DFT results

We ran r2SCAN+rVV10 on the band of the bend of CH bonded to two C and Hf (the 6th highest in wavenumber of 6 such; 6 modes per cell) at the reacting site after the step O-H* + HfCp2Cl2 → O-Hf(C5H5)2Cl* + HCl on α-cristobalite SiO2(101) with a single-silanol density of 4.9 nm⁻² (1.6 nm² cell) (remark: such values missed their lab check in r2SCAN+rVV10; the product may have lower forms) and found that its harmonic wavenumber (intensity-weighted mean) is 840 cm-1 and its harmonic wavenumber with D in place of H is 645 cm-1. We ran PBEsol on the band of the C-C stretch of CH3 bonded to C (mixed with the rock of CH3 bonded to C; the higher in wavenumber of 2 such; one mode per cell) at the reacting site after the step Ge-H* + Hf(NEtMe)4 → Ge-Hf(NEtMe)3* + HNEtMe on H–Ge(100)(2×1) with one Ge–H bond per dimer atom (1.3 nm² cell) (remark: the product may have lower forms) and found that its harmonic wavenumber is 1045 cm-1. When the band of the bend of SiH bonded to two Si and Sn (the higher in wavenumber of 2 such; one mode per cell) at the reacting site before the step H* + H* → H2(g) (at the two atoms of one dimer (Si-H and Sn-H)) on otherwise unpassivated Si(001)-2×1 surface (2.4 nm² cell) is calculated with r2SCAN+rVV10, the harmonic wavenumber is 623 cm-1 and the harmonic wavenumber with D in place of H is 464 cm-1. When the band of the Mo-B stretch of B bonded to two Cl and three Mo (mixed with the B-Cl stretch of Cl bonded to B and two Mo; one mode per cell) at the reacting site after the step BCl3 → BCl2* + Cl* on clean Mo(110) (1.1 nm² cell) is calculated with PBEsol (remark: such values missed their lab check in r2SCAN+rVV10; the product may have lower forms), the harmonic wavenumber is 333 cm-1. When the band of the bend of OH bonded to two Hf (the highest in wavenumber of 4 such; one mode per cell) at the reacting site after the step O-H* + SiCl4 → O-SiCl3* + HCl on hydroxylated monoclinic HfO2(-111) slab carrying 2.3 bridging and 2.3 terminal OH groups per square nanometer (1.3 nm² cell) is calculated with PBEsol (remark: such values missed their lab check in r2SCAN+rVV10; the product may have lower forms), the harmonic wavenumber is 1103 cm-1. We ran rev-vdW-DF2 on the band of the bend of SiH bonded to three Ru (2 modes per cell) at the reacting site before the step SiH2* → SiH* + H* (earlier: SiH4 dissociates at its bond to H, then the fragment gives H to the face) on bare Ru(0001) (1.0 nm² cell) (remark: such values missed their lab check in r2SCAN+rVV10; one H had left the Si atom beforehand, which the equation doesn't show) and found that its harmonic wavenumber (intensity-weighted mean) is 478 cm-1. We ran r2SCAN+rVV10 on the band of the Si-N stretch of NH2 bonded to Si (mixed with the motion of the slab's own bonds; the higher in wavenumber of 2 such; 2 modes per cell) at the reacting site after the step N-HfCl(NH2)2* + NH3 → N-Hf(NH2)3* + HCl (earlier: HfCl4 binds at N-H and loses Cl as HCl, then NH3 replaces the grafted group's Cl with NH2, releasing HCl (twice)) on (0001) face of beta-Si3N4 carrying 6.0 NH2 sites and 6.0 NH sites per nm² (1.5 nm² cell) (remark: such values missed their lab check in r2SCAN+rVV10; the product may have lower forms; less sure, as it couples to atoms that were held) and found that its harmonic wavenumber (intensity-weighted mean) is 858 cm-1. When the band of the Ga-O stretch of O bonded to Ga and Si (one mode per cell) at the reacting site before the step O-SiH2(NEt2)* + H2O → O-SiH2(OH)* + HNEt2 (earlier: SiH2(NEt2)2 binds at O-H and loses NEt2 as HNEt2) on amorphous InGaZnO4 with 6.9 OH per nm² (1.2 nm² cell) is calculated with r2SCAN+rVV10 (remark: such values missed their lab check in r2SCAN+rVV10; one small patch, and a learned potential made the glass), the harmonic wavenumber is 591 cm-1.